Task: estimate the PBEsol result for Ta7Ir in Pm-3, cubic.
Answer: near-Fermi-level density of states (DOS, window half-width ≈ 0.4 eV) 0.867 states/eV per atom

Q: What does r2SCAN+D3(BJ)-ATM give for Pd in Fm-3m?
A: The near-Fermi-level density of states (DOS, window half-width ≈ 0.4 eV) is 1.734 states/eV per atom.

Task: estimate the HSE06 result for Zr4O in Pm-3m.
Answer: near-Fermi-level density of states (DOS, window half-width ≈ 0.4 eV) 0.554 states/eV per atom

Q: What does r2SCAN give for Sc2Al3SiGe in Cm, monoclinic?
A: The near-Fermi-level density of states (DOS, window half-width ≈ 0.4 eV) is 0.290 states/eV per atom, the G_VRH is 72.09 GPa, the Young's modulus (Voigt–Reuss–Hill average) is 173.7 GPa, the ΔE_mix vs. C2/m Sc2Al3Ge2 and C2/m Sc2Al3Si2 is 2.965 meV atom⁻¹, the isotropic Poisson ratio (VRH) is 0.204 and the aggregate compressional wave velocity VP is 7.211 km/s.

Task: estimate the r2SCAN result for Sc4MnCu3 in Pmmm.
Answer: near-Fermi-level density of states (DOS, window half-width ≈ 0.4 eV) 0.832 states/eV per atom, spin polarisation in the vicinity of the Fermi level -17.79 % and largest local magnetic moment (spin contribution) 3.826 μB

Task: estimate the vdW-DF-cx result for a neutral H interstitial in AuHf in P4/nmm (32-atom cell).
Answer: near-Fermi-level density of states (DOS, window half-width ≈ 0.4 eV) 0.464 states/eV per atom

Task: estimate the r2SCAN+rVV10 result for Cd_Zn in CoPdZnO4 in Imma, orthorhombic (1 out of 4).
Answer: near-Fermi-level density of states (DOS, window half-width ≈ 0.4 eV) 0.130 states/eV per atom, net magnetic moment of the simulation cell (spin only) 0.003 μB and largest local magnetic moment (spin contribution) 0.535 μB

Q: What does r2SCAN give for Ta_Ti (12-fold site) in Ti5Se4 in I4/m, tetragonal (1 out of 15)?
A: The near-Fermi-level density of states (DOS, window half-width ≈ 0.4 eV) is 0.684 states/eV per atom.